DFT results

* HfO₂ in the polar orthorhombic Pca2_1 phase, (001) film at -3% biaxial strain: DFT-LDA (remark: not checked against measurements) one third of the trace of the static dielectric tensor at fixed strain 19.4, ε⊥ (static, normal to the film plane, fixed strain) 20.1, one third of the trace of the optical dielectric tensor 5.19, clamped static relative permittivity along a (long axis) 17.3, εb at fixed strain (static) 20.8, εcc(0) at fixed strain, c being the polar axis 20.1
* monoclinic zirconium oxide, substitutional C on the O site, charge +1, spin 1/2, on the O site with 3 Zr at a mean 2.09 Å, about C1 symmetry, nucleus: O with 4 Zr at 2.12 to 2.30 Å, 2.6 Å from the atom with the most spin: PBEsol on HSE06 geometries (remark: this charge is never the stable one; the sign means little, as η is near 1) CQ(¹⁷O) 0.90 MHz